Simulation summary

* slab model of the orthorhombic Pca21 HfO₂ (111) surface (free-standing, 5 cation layers), c as the polar axis, lateral cell dimensions optimized, areas of the unrelaxed slab, no adsorbates: LDA on r2SCAN+rVV10 geometries (remark: not checked against measurements; includes the effect of the field from its faces' net charge) surface excess energy per unit area relative to the parent crystal, averaged over both sides 1.592 J/m², ΔE_tot w.r.t. the bulk P21/c phase 494.8 meV per cation
* slab model of the orthorhombic Pca21 ZrO₂ (001) surface (free-standing, 12 cation layers), polar axis: c, adsorbates: none, face labels: as-cut polarization: r2SCAN+rVV10 (remark: not checked against measurements; the film left that phase as it relaxed, and what it became depends on the search) surface excess energy per unit area relative to the parent crystal, averaged over both sides 2.040 J/m², ΔE_tot w.r.t. the bulk P21/c phase 317.9 meV per cation, vacuum level of the positively polarized surface relative to the negatively polarized surface -0.01 eV
* slab model of the orthorhombic Pca21 Hf₀.₅Zr₀.₅O₂ (001) surface (free-standing, 6 cation layers), polar axis along c, alternating Hf/Zr layers, uptake of 2 HCl per 26 Å² on each face, face polarity labels taken from the as-cut slab: r2SCAN on r2SCAN+rVV10 geometries (remark: not checked against measurements; the film left that phase as it relaxed, and what it became depends on the search) slab energy in excess of the bulk crystal and free HCl at 0 K, divided by the total area of both surfaces -0.156 J/m², formation energy relative to monoclinic P21/c bulk and gas-phase HCl at 0 K 12.5 meV per cation